{"formula": "amorphous InGaZnO4 cooled from the melt at 3 K/ps", "case": "Ga atom (bonded to 4 O; 3.63 Å from the defect) at an O vacancy (charge 0; the missing O was bonded to 1 In and 2 Ga; nearest metals Ga at 1.7 Å, In at 1.9 Å, Ga at 2.4 Å, In at 3.3 Å and Ga at 3.4 Å)", "xc": "r²SCAN", "remark": "not checked against measurements; a learned potential made the glass; with the core hole its sign may differ", "initial-state Ga 1s core-level binding energy shift relative to the Ga average in the defect-free film [eV]": 0.20, "initial-state gallium 1s core-electron binding energy minus that of the same atom without the defect [eV]": -0.21}
{"formula": "MoOCl4 on low-cristobalite SiO2(101) with OSiMe3 and OH densities of 2.4 and 2.4 per nm², respectively", "case": "coverage 0.61 per nm², intact", "xc": "r2SCAN+rVV10", "remark": "one of several forms of this termination", "nearest nonbonded approach of adsorbate Mo to surface H [Å]": 2.90, "largest change in Mo–Cl bond distance upon adsorption [Å]": 0.010, "largest change in Mo–O bond distance upon adsorption [Å]": 0.002}